Calculated properties

PBEsol predicts that AlGaB2N4 (Cm, monoclinic) (-2% (100) biaxial strain) has a mean electron effective mass of 0.68 m_e. LDA (VWN) gives 1T-CoTe2 a density of states at the Fermi level of 0.517 states/eV per atom and a mean Fermi velocity of 5.663 10⁵ m/s. PBE gives NbScLi4N4 (P2/m, monoclinic) (-2% [100] uniaxial strain) a hole mass (harmonic mean over directions) of 0.468 m_e. PBEsol predicts that NbTi2Si6 (C222) (-1.5% uniaxial strain along [010]) has a calculated band gap of 0.00 eV. LDA gives zinc-blende GaN (F-43m) a calculated band gap of 1.94 eV. In experiments on GaN (F-43m), the band gap is 3.3 eV (zincblende, 0 K, direct). PET-OMat-S (machine-learned potential) predicts that NiMnSeTe (P3m1, trigonal) has a formation energy of -0.22 eV/atom. PET-OMat-S (machine-learned potential) predicts that PdCoRu2 (P4/mmm, tetragonal) has a shear modulus (Hill average) of 110.1 GPa, a Young's modulus (Hill average) of 284.3 GPa, an elastic constant C11 of 383.4 GPa, an elastic constant C12 of 127.8 GPa, an elastic constant C13 of 177.7 GPa and an elastic constant C33 of 314.7 GPa. r2SCAN predicts that Sn2In2AuSb (R3m, rhombohedral) (-1.2% (0001) biaxial strain) has a density of states within about 0.2 eV of the Fermi level of 0.385 states/eV per atom and a mean in-plane stress, positive in tension of -0.857 GPa.